{"compound": "AlRh", "space_group": "No. 221", "system": "bound B–vacancy pair, with the vacancy on the Rh site,, B next to 8 Al and 6 Rh", "method": "r2SCAN", "energy quantum of the softest of the three localised boron vibrations with the host held fixed [meV]": 26, "intermediate ħω of the three localized B modes in a rigid host lattice [meV]": 26, "highest vibrational mode energy ħω of B (host atoms fixed) [meV]": 26}